DFT results

tetragonal Al2 Cu1 Ru2 (space group P4/m, #83) by r2SCAN+rVV10 -> density of states within about 0.4 eV of the Fermi energy 0.602 states/eV per atom
hexagonal Pt1 Si3 Y2 (space group P6/mmm, #191) by vdW-DF3-opt2 -> density of states within about 0.4 eV of the Fermi energy 0.343 states/eV per atom